First-principles data

compound & space group & system & functional & remark & result \\
\hline
monoclinic Al$_5$Ru$_6$Ti & No. 12 & In substituting for Al (site 1 of 3), 1 of 15 replaced & DFT (r2SCAN) & - & energy of substitution 1.93 eV \\
monoclinic Cd$_4$HgS$_4$Se$_2$Zn & No. 8 & - & DFT (PBEsol) & - & longitudinal wave speed c$_L$ in a polycrystal 3.894 km/s; polycrystalline transverse sound velocity 1.803 km/s; Debye temperature from elastic wave velocities 206.8 K \\
monoclinic La$_6$Sb$_5$Se & No. 12 & K substituting for La (site 1 of 2), 1 of 18 replaced & hybrid DFT (HSE06) & - & N(E) within ~0.4 eV of E$_F$ 0.129 states/eV per atom \\
Sr3CaZn2 & P4mm & - & SOGGA & - & N(E) within ~0.2 eV of E$_F$ 0.845 states/eV per atom \\
TiNiAl2 & Cmcm & - & MEAM (force field) & doubtful: it relaxed to a cell whose proportions differ from the given one's by over 8% & volume 14.5 Å3/atom \\
orthorhombic NbO$_8$Ti$_3$ & No. 25 & F substituting for O (site 2 of 6), 1 of 16 replaced & DFT (r2SCAN) & - & a 3.875 Å; unit-cell parameter b 6.135 Å; length of lattice vector c 8.882 Å; average distance from the dopant site to its 2 nearest neighbors 1.954 Å; per-atom volume change ΔV/V$_0$ 1.035 % \\
orthorhombic Ga$_2$PtZr & No. 62 & (001) surface, 14.8 Å thick & HSE12 & doubtful: it includes the strain energy of another functional's geometry & E$_{surf}$ 2.09 J/m^2 \\
monoclinic CaCu$_9$Sc$_2$ & No. 12 & neutral Cu on the Sc site, vs. pure elements, 36 atoms/cell & DFT (r2SCAN) & - & ΔE$_f$ 0.78 eV \\
monoclinic CoO$_4$V & No. 12 & (100) surface, 11.0 Å thick & DFT (r2SCAN) & - & valence band maximum below the vacuum level 8.21 eV \\
ordered Mg$_{0.2}$Cd$_{0.8}$O & - & thin (001)-oriented layer, approximately 9 Å thick, with Zn on the outermost Cd sites & DFT (LDA) & - & electron affinity (EA) 5.54 eV \\
orthorhombic NiPt$_5$ & No. 65 & (010) surface, 17.4 Å thick & optB86b-vdW & - & net magnetic moment μ 0.22 μB per atom \\
triclinic In$_3$Lu$_3$Se$_4$Te$_2$ & No. 1 & - & DFT (r2SCAN) & - & m$_h$* (harmonic average over directions) 0.437 m_0; enthalpy of mixing ΔH$_{mix}$ from the R3m end members LuInSe$_2$ and LuInTe$_2$ 1.166 meV per atom \\
orthorhombic Cd$_2$O$_4$Sn & - & C substituting for O (5-fold site), 1 of 16 replaced & DFT (LDA) & - & net spin magnetization integrated over the cell 2.062 Bohr magnetons; largest single-site spin moment (m$_{max}$) 0.397 Bohr magnetons \\
monoclinic Ag$_2$CdS$_3$SeSi & No. 8 & (010) surface, 15.7 Å thick & DFT (r2SCAN) & - & valence band maximum below the vacuum level 6.12 eV \\
tetragonal MoNb$_2$Ni & No. 123 & (110) surface, 4.5 Å thick & DFT (PBEsol) & - & work function 4.35 eV \\
LiH2OCl & Pmma & S substituting for Cl, 1 in 8 & DFT (r2SCAN) & - & net spin magnetization integrated over the cell 1 Bohr magnetons; largest single-site spin moment (m$_{max}$) 0.543 Bohr magnetons \\